First-principles data

The reaction O-Co(C5H5)* + H2O2 → O-Co(OOH)* + CpH (co-reactant's ligand exchange; following O-H* + CoCp2 → O-Co(C5H5)* + CpH; the grafted Co is bonded to one O and one OH of the surface) on hydroxylated α-cristobalite SiO2(101) with 4.9 single silanols per nm² (1.63 nm² cell) was studied in ωB97M-V//r²SCAN+rVV10 (remark: r2SCAN+rVV10 missed its lab check on barriers; a lower path may exist; a spin crossing wasn't calculated; the reference surface isn't in its lowest form; the reference surface relaxed to a lower form; the surface rearranged as it relaxed), where its activation barrier (from the adsorbed state) equals 0.81 eV, its transition-state energy (relative to the separated reactants) equals 0.24 eV, its reverse barrier (from the adsorbed products) equals 0.57 eV and its overall barrier (largest rise from any state to a later one, desorption included) equals 1.02 eV.